- VRuAs (F-43m): DFT-r2SCAN strongest infrared line 259 cm-1, strongest infrared line's intensity 2979 km/mol, total infrared intensity 3491 km/mol, highest polar longitudinal frequency 337 cm-1
- In3AsTeSe2 (Cm): r2SCAN+SOC (remark: The undoped crystal's own electrons and holes change the coefficient by 10 μV/K or more up to 10¹⁹ per cm³ at 900 K, and the second set's often at heavier doping and lower temperature too. Those values hang on the gap, and on giving electrons and holes the same relaxation time. r2SCAN usually makes a gap too narrow. HSE06 gives these bands a gap of 1.10 eV) undoped conductivity over relaxation time (600 K) 0.0055 ×10¹⁸ per Ω m s, undoped conductivity over relaxation time (900 K) 0.092 ×10¹⁸ per Ω m s
- TeOF2 (P21), holes: r2SCAN+SOC Seebeck coefficient at 300 K (doping 1e+18 per cm³) 657 μV/K, Seebeck coefficient at 300 K (doping 1e+19 per cm³) 459 μV/K, Seebeck coefficient at 300 K (doping 1e+20 per cm³) 264 μV/K, Seebeck coefficient at 300 K (doping 1e+21 per cm³) 95 μV/K
- Ba2CuAsO (P2_1/m), at a temperature of 300 K: r2SCAN+rVV10 lattice thermal conductivity (a) 2.0 W/(m K), lattice thermal conductivity (b) 2.9 W/(m K), lattice thermal conductivity (c) 2.1 W/(m K)